Simulation summary

According to DFT (LDA), ZrBeSi (P63/mmc) (-1% biaxial strain in the (11-20) plane) (remark: without LO-TO splitting) has a highest phonon wavenumber at q = 0 (without LO–TO splitting) of 706 cm-1.

According to Stillinger-Weber (force field), HgZn3Se2Te2 (Pm, monoclinic) (remark: without LO-TO splitting) has a highest phonon wavenumber at q = 0 (without LO–TO splitting) of 319 cm-1.

According to MACE-MPA-0 (machine-learned potential), YLuTa2O8 (C2) (remark: without LO-TO splitting) has a highest phonon wavenumber at q = 0 (without LO–TO splitting) of 789 cm-1.

According to revPBE, Cu2TeSe (P-6m2, hexagonal) (remark: without LO-TO splitting) has a highest phonon wavenumber at q = 0 (without LO–TO splitting) of 156 cm-1.

According to DFT (LDA), NaCuSe (P4/nmm, tetragonal) (remark: without LO-TO splitting) has a highest phonon wavenumber at q = 0 (without LO–TO splitting) of 198 cm-1.

At the DFT-PBE level, Na2TeCl3Br3 (R3m, rhombohedral) (remark: without LO-TO splitting) shows a highest phonon wavenumber at q = 0 (without LO–TO splitting) of 257 cm-1.

According to DFT-PBEsol, GaAlAsSb (R3m, rhombohedral) (shear strain of +3% between the [1-100] and [11-20] directions) (remark: without LO-TO splitting) has a highest phonon wavenumber at q = 0 (without LO–TO splitting) of 327 cm-1.

According to DFT-PBE, TiSiO4 (F-43m) (remark: without LO-TO splitting) has a highest phonon wavenumber at q = 0 (without LO–TO splitting) of 1052 cm-1.